First-principles data

## cubic spinel CuO4Rh2, point defect S_O, 1 in every 16 substituted
SevenNet-0 (machine-learned potential) results
ΔE_sub: 1.50 eV

## TiMnRhGe, (110) film, about 13 Å thick
GAM results
remark: doubtful
highest spin magnetic moment among all atomic sites: 3.348 μB

## Hg2MgS4Zn (11-20) in R3m, thickness t = 6.0 Å
AM05 results
conduction band minimum below the vacuum level: 3.74 eV

## Ag5Al in P4/mmm, neutral point defect V_Al, 24 atoms per supercell
HSE12s results
remark: doubtful
density of states N(E) averaged over approximately E_F ± 0.4 eV: 0.269 states/eV per atom

## AlSr6Zn5 in Cmmm
WC results
density of states N(E) averaged over approximately E_F ± 0.4 eV: 0.688 states/eV per atom

## Ni3WZn2 (101) in P4/mmm, thickness t = 10.3 Å
r²SCAN+SOC results
density of states N(E) averaged over approximately E_F ± 0.2 eV: 0.628 states/eV per atom

## CaGePt (001) in P2_1/c, thickness t = 3.5 Å
GGA-PBEsol results
calculated VBM–CBM gap: 0.00 eV

## GeSi3 in P31m, point defect P_Ge (site 2 of 2), with 5.56% phosphorus
HSE06 results
calculated maximum gap around the Fermi energy: 0.761 eV
calculated E_gap (HOMO-LUMO): 0.000 eV

## AgCa4Pd in P4/mmm, neutral point defect V_Pd, 24-atom simulation cell, with respect to the elemental phases
GGA-PBEsol results
defect formation energy: 1.90 eV

## Pt3AgZn2 in P4/mmm, neutral Ag vacancy, 24-atom cell, from the pure elements
GGA-PBEsol results
defect formation energy: 1.51 eV

## AgBiMg in F-43m
GGA-PBEsol results
formation enthalpy: -0.15 eV per atom

## Hf2PtSe4TeS in Cm
HSE06+D3 results
crystal density: 7.795 g/cm^3
nearest-neighbor distance averaged over all atoms: 2.551 Å
lattice parameter a: 18.78 Å
b-axis lattice constant: 3.746 Å
lattice constant c: 6.225 Å
angle β between the conventional lattice vectors a and c: 90.95 degrees